Simulation summary

crystal	system	method	remark	lowest-formation-energy charge state across the whole amorphous InGaZn4O7 band gap [e]
Ge on Zn's site with added H near the interface of amorphous HfO2 on amorphous InGaZn4O7	2.3 Å into the amorphous InGaZn4O7 from interface 1	DFT-r2SCAN	one site in one model; shallow levels aren't counted	3